Computed values

Crystal; Symmetry; Theory; Site magnetic moment (max.) [μB]; net magnetization [T]; Lowest energy among non-FM spin configurations, referenced to FM [meV per magnetic atom]
Co₄O₃(PO₄)₂; P1̄, triclinic; r2SCAN+U; 2.76; 0.00; -244